Calculated properties

- Hf5Fe4Ga [No. 123]: PBEsol N(E) within ~0.2 eV of E_F 0.546 states/eV per atom, largest single-site spin moment (m_max) 0.651 Bohr magnetons, magnetocrystalline anisotropy energy (positive for an easy axis) 0.001 meV per atom, MCA energy density (+ easy axis, − easy plane) 0.009 MJ/m³, orbital part of the moment on the most strongly magnetic element 0.010 Bohr magnetons, Hill-averaged shear modulus G_H 63.54 GPa
- Ag9Cu [Pmmm]: EAM (force field) (remark: doubtful: it relaxed to a cell whose proportions differ from the given one's by over 8%) volume per atom 16.7 Å3/atom
- C10H5Cl2NO2 [P-1], at 1 GPa: mBJ calculated minimum vertical band gap 3.378 eV
- Hf2Ti2SnS10 [No. 12], +2.4% biaxial strain in (100), no Poisson relaxation: HSE06+D3(BJ) calculated band-gap energy 1.28 eV
- Y3O [No. 182]: PBEsol N(E) within ~0.2 eV of E_F 1.260 states/eV per atom, Hill-averaged shear modulus G_H 39.35 GPa, Young's modulus (Voigt–Reuss–Hill average) 99.37 GPa, elastic constant C11 121.0 GPa, elastic constant C12 47.40 GPa, elastic constant C13 40.47 GPa
- VRh [No. 65], -2.25% [010] uniaxial strain, lateral dimensions fixed: PBEsol N(E) within ~0.2 eV of E_F 0.820 states/eV per atom, mean magnitude of the group velocity on the Fermi surface 2.802 10⁵ m/s, strain-induced change in total energy 8.540 meV per atom, uniaxial stress (+ tensile, − compressive) -9.203 GPa
- MnPd [No. 123], ε_biax = +3% in the (001) plane: PBEsol+SOC (remark: not the ground state; doubtful: the k-mesh, or the interpolation on it, may be too coarse) N(E) within ~0.2 eV of E_F 0.513 states/eV per atom
- Nb3CoNi2Si3 [No. 156], +1% biaxial strain in (0001), no Poisson relaxation: v2-sregTM (remark: doubtful: the average over energy may be far from the value at the Fermi level itself, and can even change the other way) N(E) within ~0.2 eV of E_F 0.528 states/eV per atom
- SmAgPb [No. 186], strained +2.25% in shear between [1-100] and [0001]: PET-OMat-S (machine-learned potential) strain-induced change in total energy 1.672 meV per atom, shear stress σ_s 0.903 GPa
- Al2O3 [No. 61]: GW (G₀W₀@PBE) calculated band-gap energy 8.19 eV; vs measured: Al2O3 (α, R-3c): band gap = 8.8 eV (direct)
- Lu2MoWN6 [No. 146]: PBEsol (remark: doubtful: two programs disagree under PBEsol) k at 589 nm 1.754
- CaPtInSn [No. 36], at a pressure of 2 GPa: PBEsol Debye characteristic temperature from elastic data 252.2 K
- Ba2MnP2O8 [No. 12], ε_biax = -0.8% in the (001) plane: GAM net magnetic moment μ 0.38 μB per atom
- ThSi2-type BaGe2 [No. 141]: HSEsol N(E) within ~0.2 eV of E_F 0.252 states/eV per atom
- Nb5CoZn4 [No. 123], in the Hf5CoZn4 lattice: PBEsol net magnetic moment μ 0.16 μB per atom
- W2Mo2Se3Te5 [No. 156], ε_biax = -4.5% in the (0001) plane: r2SCAN+rVV10 calculated band-gap energy 0.50 eV